DFT results

| formula | system | functional | remark | trap energy E$_T$ − E$_V$ for the +1/-1 transition, with respect to the a-La$_2$O$_3$ valence band [eV] |
|---|---|---|---|---|
| H interstitial near the amorphous La$_2$O$_3$/amorphous SiO$_2$ interface | layer: amorphous La$_2$O$_3$, distance from interface 1: 3.1 Å, bonded atoms: 1 La + 1 O (charge +1), 3 La (charge -1) | HISS | one site in one model; the same calculation in HSE06 missed its lab check | 3.85 |
| H interstitial near the amorphous La$_2$O$_3$/amorphous HfO$_2$ interface | distance to interface 1 = 1.2 Å, in a-La$_2$O$_3$, CN(O) = 1 at q = +1, CN(La) = 3 at q = -1 | r²SCAN | one site in one model; includes a wider rearrangement of the stack; not converged with the cell's size; the same calculation in HSE06 missed its lab check | 2.27 |